Calculated properties

Calculations on N on an interstitial site at the Frank sessile partial dislocation of interstitial type in silicon (Si) [Fd-3m, no. 227] (Burgers vector 1/3⟨111⟩, line along ⟨110⟩, fault plane (111), core structure: 5/7 ring, with every atom fourfold, one defect per 15.4 Å of line) with r²SCAN (remark: this method missed its lab check) yield a binding energy to the dislocation in charge state 0 (positive = attractive) of 2.34 eV, a binding energy to the dislocation in charge state +1 (positive = attractive) of 2.34 eV and a binding energy to the dislocation in charge state -1 (positive = attractive) of 2.15 eV. Calculations on V on Si's site at the C core of the basal 90° Shockley partial in SiC [P63mc] (4H polytype, Burgers vector 1/3⟨1-100⟩, line along ⟨11-20⟩, glide plane (0001), core structure: glide set, with the double-period reconstruction, one defect per 12.3 Å of line) with HSE06 on r2SCAN geometries (remark: the same calculation in r2SCAN missed its lab check in Si) yield a binding energy to the dislocation in charge state 0 (positive = attractive) of 0.88 eV, a binding energy to the dislocation in charge state +1 (positive = attractive) of 0.56 eV and a binding energy to the dislocation in charge state -1 (positive = attractive) of 0.98 eV.